First-principles data

| Formula | Space group | Case | Functional | Remark | Lowest phonon scattering resonance frequency (sharp or broad) from phase-shift analysis [THz] |
|---|---|---|---|---|---|
| 4H-SiC | P63mc | Ge on Si's site, 4H polytype, hexagonal (h) Si site, neutral | HSE06 (partly with r²SCAN force constants) + T-matrix | not checked against measurements | 6.8 |
| corundum (Al2O3) | - | Sn at the Al position, net charge -1 e | r²SCAN + T-matrix | not checked against measurements; the defect's scattering is probably a little low; a charged defect's resonance can depend on the cell's size | 3.6 |
| zinc-blende InAs | F-43m | Co at the In position, q = -1, spin state 2S = 3 | PBEsol (partly with r²SCAN force constants) + T-matrix | not checked against measurements; the defect's scattering is probably a little low; a charged defect's resonance can depend on the cell's size; leaves out scattering by the defect's spin or reorientation; the host's gap nearly or wholly closes in this functional | 2.2 |
| zinc-blende GaAs | F-43m | F on As's site, neutral, F relaxed off the site, like an interstitial beside a vacancy | HSE06 (partly with r²SCAN force constants) + T-matrix | not checked against measurements | 1.8 |